AlN (wurtzite), Mg content 8.33% and Sn content 8.33% of cation sites, fully relaxed Al40Mg4Sn4N48 supercell, one special quasi-random structure; DFT-LDA; κ⊥ (static, perpendicular to c, fixed strain): 8.55; static dielectric tensor component ε33 at fixed strain: 10.36
wurtzite Al0.75Sc0.25N with Mg on 4.17% of the cation sites and Hf on 4.17% of the cation sites, stress-free, one quasi-random Al32Sc12Hf2Mg2N48 cell; r²SCAN+rVV10; κ⊥ (static, perpendicular to c, fixed strain): 9.28; static dielectric tensor component ε33 at fixed strain: 12.63
wurtzite GaN co-doped with Zn on 4.17% of cation sites and O on 4.17% of anion sites, fully relaxed Ga46Zn2N46O2 supercell, one special quasi-random structure; HSE (remark: not checked against measurements); κ⊥ (static, perpendicular to c, fixed strain): 9.33; static dielectric tensor component ε33 at fixed strain: 10.35
AlN (wurtzite), Sr content 8.33% and Zr content 8.33% of cation sites, fully relaxed Al40Sr4Zr4N48 supercell, one special quasi-random structure; r²SCAN+rVV10; κ⊥ (static, perpendicular to c, fixed strain): 9.40; static dielectric tensor component ε33 at fixed strain: 11.77
wurtzite Al0.67Sc0.33N doped with 16.7% La on the cation sites, (0001) film, equibiaxial strain +2%, one SQS realization, cell contents Al24Sc16La8N48; DFT-LDA (remark: not checked against measurements); κ⊥ (static, perpendicular to c, fixed strain): 14.01; static dielectric tensor component ε33 at fixed strain: 18.73
wurtzite AlN doped with 41.7% In on the cation sites, fully relaxed Al28In20N48 supercell, one special quasi-random structure; GGA-PBEsol; κ⊥ (static, perpendicular to c, fixed strain): 10.10; static dielectric tensor component ε33 at fixed strain: 11.52
wurtzite Al0.75Sc0.25N with C and O substituting for 4.17% and 4.17% of the anions, respectively, fully relaxed Al36Sc12C2N44O2 supercell, one special quasi-random structure; HSE; κ⊥ (static, perpendicular to c, fixed strain): 8.97; static dielectric tensor component ε33 at fixed strain: 14.03
AlN (wurtzite), Ca content 4.17% and Si content 4.17% of cation sites, fully relaxed Al44Ca2Si2N48 supercell, one special quasi-random structure; r²SCAN+rVV10; κ⊥ (static, perpendicular to c, fixed strain): 8.01; static dielectric tensor component ε33 at fixed strain: 9.45
AlN (wurtzite), Sr content 8.33% and Sn content 8.33% of cation sites, fully relaxed Al40Sr4Sn4N48 supercell, one special quasi-random structure; HSE; κ⊥ (static, perpendicular to c, fixed strain): 8.77; static dielectric tensor component ε33 at fixed strain: 10.94
wz-GaN:Sc (41.7 at.% of cations) with Sc in unbroken [0001] columns, Ga28Sc20N48 supercell, cell shape and volume relaxed to zero stress; r²SCAN+rVV10 (remark: not checked against measurements); κ⊥ (static, perpendicular to c, fixed strain): 10.90; static dielectric tensor component ε33 at fixed strain: 13.49
wurtzite AlN doped with 27.1% Sc on the cation sites, fully relaxed Al35Sc13N48 supercell, one special quasi-random structure; r²SCAN; κ⊥ (static, perpendicular to c, fixed strain): 9.17; static dielectric tensor component ε33 at fixed strain: 12.07
wurtzite GaN with Zn on 4.17% of the cation sites and Sn on 4.17% of the cation sites, stress-free, one quasi-random Ga44Zn2Sn2N48 cell; r²SCAN (remark: not checked against measurements); κ⊥ (static, perpendicular to c, fixed strain): 9.87; static dielectric tensor component ε33 at fixed strain: 10.96
wurtzite GaN doped with 8.33% Sc on the cation sites, (0001) film, equibiaxial strain -2%, one SQS realization, cell contents Ga44Sc4N48; r²SCAN (remark: not checked against measurements); κ⊥ (static, perpendicular to c, fixed strain): 9.44; static dielectric tensor component ε33 at fixed strain: 10.80
AlN (wurtzite), B content 12.5% and Y content 12.5% of cation sites, fully relaxed Al36B6Y6N48 supercell, one special quasi-random structure; HSE; κ⊥ (static, perpendicular to c, fixed strain): 9.66; static dielectric tensor component ε33 at fixed strain: 11.12
wurtzite AlN doped with 33.3% Cr on the cation sites, fully relaxed Al32Cr16N48 supercell, one special quasi-random structure; HSE (remark: the cell is held, and may deform if free); κ⊥ (static, perpendicular to c, fixed strain): 21.52; static dielectric tensor component ε33 at fixed strain: 12.45
wurtzite GaN with Sc on 16.7% of the cation sites, with the dopants filling whole columns along c, stress-free, Ga40Sc8N48 cell; r²SCAN (remark: not checked against measurements); κ⊥ (static, perpendicular to c, fixed strain): 10.22; static dielectric tensor component ε33 at fixed strain: 11.69
wurtzite ZnO doped with 16.7% Mg on the cation sites, (0001) film, equibiaxial strain -1%, one SQS realization, cell contents Zn40Mg8O48; r²SCAN (remark: not checked against measurements); κ⊥ (static, perpendicular to c, fixed strain): 7.86; static dielectric tensor component ε33 at fixed strain: 8.68
wurtzite Ga0.75Sc0.25N doped with 12.5% Y on the cation sites, fully relaxed Ga30Sc12Y6N48 supercell, one special quasi-random structure; DFT-LDA (remark: not checked against measurements); κ⊥ (static, perpendicular to c, fixed strain): 11.47; static dielectric tensor component ε33 at fixed strain: 15.69
GaN (wurtzite), Sr content 12.5% and Zr content 12.5% of cation sites, fully relaxed Ga36Sr6Zr6N48 supercell, one special quasi-random structure; GGA-PBEsol (remark: not checked against measurements); κ⊥ (static, perpendicular to c, fixed strain): 12.67; static dielectric tensor component ε33 at fixed strain: 14.34
GaN (wurtzite), Ca content 8.33% and Zr content 8.33% of cation sites, fully relaxed Ga40Ca4Zr4N48 supercell, one special quasi-random structure; HSE (remark: not checked against measurements); κ⊥ (static, perpendicular to c, fixed strain): 10.22; static dielectric tensor component ε33 at fixed strain: 12.33
wurtzite AlN with Sc on 45.8% of the cation sites, stress-free, one quasi-random Al26Sc22N48 cell; r²SCAN; κ⊥ (static, perpendicular to c, fixed strain): 10.02; static dielectric tensor component ε33 at fixed strain: 15.14
wurtzite AlN doped with 8.33% B on the cation sites, (0001) film, equibiaxial strain 0%, one SQS realization, cell contents Al44B4N48; r²SCAN (remark: not checked against measurements); κ⊥ (static, perpendicular to c, fixed strain): 8.18; static dielectric tensor component ε33 at fixed strain: 9.65
AlN (wurtzite), Ca content 16.7% and Si content 16.7% of cation sites, (0001) film, equibiaxial strain +3%, one SQS realization, cell contents Al32Ca8Si8N48; GGA-PBEsol (remark: not checked against measurements); κ⊥ (static, perpendicular to c, fixed strain): 10.69; static dielectric tensor component ε33 at fixed strain: 11.56
GaN (wurtzite), Sr content 4.17% and Ti content 4.17% of cation sites, fully relaxed Ga44Sr2Ti2N48 supercell, one special quasi-random structure; r²SCAN+rVV10 (remark: not checked against measurements); κ⊥ (static, perpendicular to c, fixed strain): 10.22; static dielectric tensor component ε33 at fixed strain: 11.50